DFT results

| compound | symmetry | case | functional | remark | result |
|---|---|---|---|---|---|
| the second transition state in the aqueous cleavage of the Si-H bond of Si(GeH3)3-H (a cluster model of SiGe) by water (helped by NH3) | - | 3 further explicit waters, etchant at 1 mol/L, associative path; at this point: Si-H breaks and H transfer | ωB97M-V/SMD//B3LYP-D4 | - | Si(central)–H(leaving) Wiberg index 0.26; IAO charge on the central Si atom 0.53 e; IAO partial charge of the leaving hydrogen atom -0.28 e |
| bare WC(0001), ending in W | - | ordered monolayer of the amine C4H11N (R-NH2 → RNH2*, R = butyl), coverage 3.9 molecules nm⁻², 2 per surface cell | optB88-vdW on rev-vdW-DF2 geometries | not checked against measurements | grafting energy per molecule from the vapour onto the ungrafted surface (favourable when negative) -1.56 eV |
| a-Ga-Zn-O (cation ratio Ga:Zn = 5:1) | - | Ga atom (bonded to 4 O at 1.83 to 1.88 Å), quenched, defect-free, sample ID 5 | DFT-r2SCAN | such values missed their lab check; a learned potential made the glass | ⁷¹Ga quadrupolar coupling constant C_Q -7.5 MHz; EFG tensor asymmetry 0.44 |
| a-In-Zn-O (cation ratio In:Zn = 1:1) | - | Zn atom (neighbours O at 1.92, 1.96 and 1.97 Å; H at 1.64 Å; nearest metal Zn at 2.71 Å; 1.64 Å from the defect) at interstitial H (charge -1; as H on metal; nearest metals Zn at 1.6 Å, In at 1.9 Å, Zn at 2.2 Å, In at 3.2 Å and In at 3.2 Å) | LAK on r²SCAN geometries | such values missed their lab check; a learned potential made the glass; usually not the lowest form at this charge | ⁶⁷Zn quadrupole coupling C_Q (eQV_zz/h) -10.1 MHz; EFG tensor asymmetry 0.71 |
| H atom transfer from adsorbed CH2CHC to the Al-terminated Ni2Al3(10-11) surface, leaving CHCHC* | - | - | r²SCAN+rVV10//rev-vdW-DF2 | the same calculation in rev-vdW-DF2 missed its lab check | barrier height from the adsorbed reactant to the transition state 1.16 eV |
| m-HfO2 (001) slab in vacuum (P21/c, 6 cation layers) | - | 2×1 cell, bare, 1 Ca on Hf sites and 1 O vacancy per 53 Å² cell, dopants in the outermost cation layer | r²SCAN on r²SCAN+rVV10 geometries | the same calculation in r2SCAN+rVV10 missed its lab check | segregation energy per Ca atom from the film center, negative if favored -2.542 eV per Ca |
| hexacoordinate site on the (01-12) face of GaF3 | - | reaction Ga* + F* + HCOOH(g) → Ga(HCOO)* + HF(g) at a top Ga atom (originally bonded to 6 F), surface unit cell of 2.01 nm² | RPBE//r²SCAN+rVV10 | not checked against measurements; a state may be metastable | ligand uptake energy (negative = exothermic) -0.45 eV |
| hexagonal GeO2 | - | Y-N pair (Y_{Ge}–N_{O}), charge 0, spin 1, about C1 symmetry, nucleus: Y with 5 O at 2.04 to 2.84 Å and 1 N at 2.56 Å, part of the defect, 2.56 Å from the atom with the most spin | DFT-HSE06 | - | Voronoi atomic spin population ρ -0.004 electrons; local s-channel spin population (PAW-sphere projection) -0.001 electrons; PAW-sphere p spin population of the atom -0.002 electrons; d-orbital spin population in the atom's PAW sphere -0.007 electrons; f-electron spin density integrated over the atomic PAW sphere 0.001 electrons |
| MgZnO2 (Pmc21) with Ge on 12.5% of the Zn sites (2.6×10²¹ cm⁻³) | - | ordered alloy, periodic array of neutral dopants, at the undoped r2SCAN lattice, site symmetry m, no spin-orbit coupling | DFT-r2SCAN | not checked against measurements; the host is distorted throughout the cell; another form is close in energy, and other methods may prefer it | doping-induced valence band edge shift (aligned at the host cores) -0.051 eV; spectral weight P_Km(k) of the valence band edge state 69 %; Ge contribution to the valence band maximum 0.1 % |
| YAG (Y3Al5O12) | Ia-3d | Ce-on-Y substitution (Ce_{Y}) | DD-RSH-CAM | - | d_NN(Ce–O) at q = +1 2.27 angstrom; magnitude of the Ce displacement from its lattice site for defect charge +1 0.00 angstrom; d_NN(Ce–O) at q = 0 2.37 angstrom; magnitude of the Ce displacement from its lattice site for defect charge 0 0.01 angstrom; d_NN(Ce–O) at q = -1 2.42 angstrom; magnitude of the Ce displacement from its lattice site for defect charge -1 0.01 angstrom |
| transition state for diffusion of F into the N-terminated ε-TaN(10-11) surface | - | 4.8 fluorine atoms per square nanometre adsorbed (4 per cell), the most weakly bound one between its most stable site up to 2.15 Å deep and its most stable site 2.15 to 4.3 Å deep, the others staying on the surface | rev-vdW-DF2 | the saddle leads to a state with a displaced host atom | ν_⊥(F) (lower of two modes perpendicular to the path, fixed host) 507 cm^-1; upper transverse-mode frequency of fluorine in the rigid-lattice approximation 650 cm^-1 |
| alpha-Al2O3 | - | vacancy-La pair (v_{O}–La_{Al}), M_tot = 0 μ_B at q = +2, M_tot = 1 μ_B at q = +1, metastable state at q = +2 | DFT-r2SCAN | such values missed their lab check | Franck–Condon relaxation energy in charge state +2 after a vertical transition from charge state +1 1.42 eV; Huang–Rhys factor in charge state +2, starting from the geometry of charge state +1 29; 1D effective phonon energy ħΩ, charge +2, +2/+1 CCD 40 meV; Franck–Condon relaxation energy in charge state +1 after a vertical transition from charge state +2 1.43 eV; Huang–Rhys factor in charge state +1, starting from the geometry of charge state +2 29; 1D effective phonon energy ħΩ, charge +1, +2/+1 CCD 41 meV |
| ruthenium substituted on a Ti site at the CSL interface between C54-type TiSi2(001) and Si-terminated 3C-SiC(111) | - | one solute in every 0.59 nm², 3:7 surface cells coincident, 10.7° twist, SiC lattice strained by 1.6% and 1%, axes ordered from a (shortest) to c (longest) | DFT-r2SCAN | not checked against measurements; an idealized interface, with no sites tried inside the SiC; includes a transfer of charge that parted faces wouldn't have | solute energy on the SiC fracture surface minus that on a substitutional site in bulk TiSi2 1.61 eV |
| reaction TiF4* → TiF3* + F* on Al-terminated γ-TiAl(110) precovered with 6.6 C2H5 per nm² | - | 1.37 nm² surface supercell | harmonic transition-state theory on RPBE//rev-vdW-DF2 | the surface itself rearranges; the layer rearranges into a higher form than its reference, and a lower one may exist; may include a further rebuilding of the surface; may be too fast, as any rise to the separated fragments isn't counted; the reactant is unbound in this method, so this means little | 200 °C forward rate constant, log10(k/s⁻¹) 12.3; 300 °C forward rate constant, log10(k/s⁻¹) 12.4; 400 °C forward rate constant, log10(k/s⁻¹) 12.5 |
| Ru(0001) with no preadsorbed species | - | band of the symmetric Ru-C stretch of CH3 bonded to three Ru (3 modes per cell) at the reacting site after the step AlMe2* → AlMe* + Me* (earlier: AlMe3 monomer dissociates at its bond to Me), 1.0 nm² supercell | DFT-PBEsol | not checked against measurements; one Me had left the Al atom beforehand, which the equation doesn't show; the product may have lower forms | infrared intensity I_⊥ (per cell, field perpendicular to the surface plane) 0.3 km/mol |
| AlN | - | H-Y pair (H_{i}–Y_{Al}), charge +1, atom: N with 1 H at 1.02 Å, 3 Al at 1.95 to 1.98 Å and 1 Y at 2.21 Å, 1.0 Å from the defect | HSE06 ΔSCF on r²SCAN geometries | such values missed their lab check | N 1s core-electron binding energy shift (ΔCEBE) relative to the pristine lattice 1.97 eV |
| HfSiO4 | I41/amd | Al on Si's site next to interstitial H, charge +1, spin 1/2, about C1 symmetry, nucleus: O with 1 Al at 1.81 Å and 2 Hf at 2.20 to 2.33 Å, with the most spin | DFT-HSE06 | - | principal component of A(¹⁷O) with the smallest absolute value 74.9 MHz; ¹⁷O A-tensor eigenvalue of intermediate magnitude 76.8 MHz; ¹⁷O principal hyperfine coupling constant (largest in magnitude) -298 MHz; core-polarization contribution to the ¹⁷O isotropic hyperfine coupling constant 105 MHz |
| hydrogenated a-SiC containing 42 atom % H (Si40C44H60 supercell) | - | reaction Si-C + HBr → Si-Br + H-C of one molecule with one Si-C bond, at one 1.88 Å bond picked as typical, with the attacked Si bonded to 3 C and 1 Si, and the leaving C to 2 H and 2 Si at angles of 101°, 113° and 116° to the bond | r²SCAN+rVV10 | the glass is a bond-switching model | ZPE(pre-reaction complex) − ZPE(free molecule) − ZPE(empty glass) 0.08 eV; ZPE-corrected minus uncorrected reaction energy (both measured from the free gas and the empty glass) 0.16 eV |
| La-substituted m-phase ZrO2 (P21/c) with a La cation fraction of 12.5% and a compensating O-vacancy fraction of 3.12% | - | +2% biaxial strain relative to the polar phase's (001) plane, lowest-energy orientation for this phase, one Zr28La4O62 SQS cell | HSE06 on r²SCAN+rVV10 geometries | not checked against measurements; the polar phase is strongly distorted | ΔE vs. polar Pca21 film -50.6 meV per formula unit |
| aqueous oxidation of the Si-H bond of Si(SiH3)(CH3)(OH)-H (a cluster model of silicon with carbon) by peracetic acid | - | explicit solvation by 3 extra waters, 1 molar etchant, oxidation in more than one elementary step | r²SCAN-D4/SMD//B3LYP-D4 | this method missed its lab check; in ωB97M-V/SMD it lies below a neighboring minimum, so is no barrier from that side | Gibbs energy ΔG at 25 °C of transition state 2 (2 hydrogen transfers) referenced to infinitely separated reactants 68.1 kJ/mol |
| a-InGaZnO4 | - | reaction Zn-O + H2 → Zn-H + H-O of one molecule with one Zn-O bond, at one 1.99 Å bond picked for a low product, with the attacked Zn bonded to 4 O, and the leaving O to 1 Ga, 1 Zn and 1 In at angles of 100° and 116° to the bond | r²SCAN+rVV10 | not checked against measurements; a learned potential made the glass; other bonds change too; the search is unsure in glasses with a metal; includes a lasting rearrangement of the glass | reactant complex energy with respect to the isolated molecule and the empty glass 0.79 eV |
| amorphous InGaZnO_x (In/Ga/Zn molar ratio 4/1/1) | - | Ga atom (bonded to 5 O; 3.70 Å from the defect) at an O vacancy with one H 3.2 Å away (charge -1; as H on metal; the missing O was bonded to 2 In, 1 Ga and 1 Zn; the metals nearest to the vacant site are Ga at 1.5 Å, In at 1.9 Å, In at 2.1 Å, Ga at 3.7 Å and In at 3.8 Å) | LAK on r²SCAN geometries | such values missed their lab check; a learned potential made the glass; it may ionize in a larger cell; metals trap two of the electrons, and in HSE06 such forms are almost never as stable as charge +1; includes a lasting rearrangement of the glass | ⁷¹Ga quadrupolar coupling constant C_Q -19.2 MHz |
| otherwise bare Ge(001)-(2×1) | - | reaction CH3* + H* → CH4(g) (recombinative desorption) at the two atoms of one dimer (Ge-CH3 and Sn-H), surface cell area 2.56 nm² | rev-vdW-DF2//r²SCAN+rVV10 | r2SCAN+rVV10 missed its lab check on barriers; the surface rearranged as it relaxed | reaction barrier 1.55 eV; ΔE‡_rev (adsorbed products) 1.55 eV |
| cubic W | Pm-3n | A15 structure, (011)[100] shear, all other stress components relaxed | DFT-r2SCAN | this method missed its lab check | ideal shear strength (ISS) taken as the first peak in true stress 21.6 GPa; normalized ideal shear strength τ_max/G 0.199 |